amorphous Si3N4 functionalized with NH2 (4.3/nm²) and NH (4.3/nm²), etch step (*N)2(*NH)Si(NH2) + HF(g) + HF(g) → (*N)(*NH)SiF(NH2) + *NH + HF(g) (HF breaking the Si-N back bond (to *N), with a second HF as the proton's relay), surface Si with pre-reaction bonds to N of 1.71, 1.71, 1.81 and 1.85 Å, of which the 1.81 Å one breaks, lateral cell area 1.16 nm² / rev-vdW-DF2//r2SCAN+rVV10 (remark: not checked against measurements; one patch of a glass that a learned potential made; one site of one small amorphous model; the surface is metastable, as it has a lower form) / energy of the separated products relative to the separated reactants for the best site found: -1.97 eV
Si(100)-(2×1), with one Cl on each dimer atom, reaction Ge2H6 → GeH2(GeH3)* + H* (opening one of the surface's Si-Si bonds), 1.18 nm² cell / ωB97M-V//r2SCAN+rVV10 (remark: not checked against measurements) / reaction energy with the products still adsorbed, referenced to the separated reactants: 0.35 eV
Mo(110) (clean surface), reaction [C4H9S]* + HfCl4 → Cl* + [C4H9S]HfCl3* at a full inhibitor layer of butanethiol (bound by BuSH → C4H9S* + ½ H2; 5.9 per nm²), less one molecule per cell,, cell footprint 1.54 nm² / optB88-vdW//r2SCAN+rVV10 (remark: not checked against measurements; the separated products may be too high) / ΔE_r for non-interacting reactants going to non-interacting products: 1.16 eV
splitting of chemisorbed AlClI into adsorbed AlCl and an iodine adatom on Al-terminated Al3Ti(110) / optB88-vdW//rev-vdW-DF2 (remark: this method puts whole depositions too far uphill) / reaction energy at infinite separation of the adsorbed species: 0.24 eV
reaction Ir(EtCp)(chd)* → Ir(cyclo[C(CHCH3)CHCHCHCH])(chd)* + H* on Ir(211), chd: 1,3-cyclohexadiene / optB88-vdW//rev-vdW-DF2 (remark: this method puts whole depositions too far uphill) / reaction energy at infinite separation of the adsorbed species: -1.23 eV
elementary step Ta(NH3)Br3* → Ta(NH3)Br2* + Br* on the N-terminated (10-11) surface of ε-phase TaN / optB88-vdW//rev-vdW-DF2 (remark: this method puts whole depositions too far uphill) / reaction energy at infinite separation of the adsorbed species: -0.48 eV
dissociation step *Si(CH3)(CHCH2) → *SiCH3 + *CH2CH on the Al-terminated (001) facet of theta-phase CuAl2 / rev-vdW-DF2 (remark: not checked against measurements) / reaction energy at infinite separation of the adsorbed species: -0.21 eV
amorphous SiCN:H dielectric whose H atomic fraction is 39% (represented by Si36N22C28H54), reaction Si-N + CH3OH → Si-OCH3 + H-N of one molecule with one Si-N bond, lowest-lying among such bonds considered / PBE0-D3(BJ) on r2SCAN+rVV10 geometries (remark: the same calculation in r2SCAN+rVV10 missed its lab check on reaction energies; the glass is a bond-switching model) / product-state energy with the free molecule plus empty glass as the zero of energy (negative = more stable): -1.81 eV